Simulation summary

α-cristobalite SiO2(101) with 4.9 single silanols per nm², reaction O-H* + PO(OMe)3 → O-PO(OMe)2* + MeOH (first ligand exchange), 1.63 nm² cell / transition-state theory on ωB97M-V//r²SCAN+rVV10 with a CCSD(T) cluster correction (remark: r2SCAN+rVV10 missed its lab check on barriers) / common logarithm of the rate constant in s⁻¹ for the adsorbed reactant to cross the barrier at 400 °C -3.7
cubic Rh (Fm-3m), freestanding 0.64-nm-diameter nanowire oriented along the [100] direction, 9 atoms per unit cell / r2SCAN / fractional coordination loss 1 − ⟨Z⟩/Z_bulk of the ideal cut (neighbors within 3.23 Å) 41 % / proportion of under-coordinated atoms in the unrelaxed, as-cut geometry 89 %